monoclinic VS (C2/m) | r²SCAN+rVV10 | G-modulus 66 GPa | modulus of elasticity 163 GPa
LaY23UMo3O48 (P1) | r²SCAN | net magnetization 0.00 μB per atom
tetragonal Ti4N3 (I4/mmm) | r²SCAN | net magnetization 0.00 μB per atom
Mg2HgTe3 (Cmc21) | r²SCAN+rVV10 | B0 40 GPa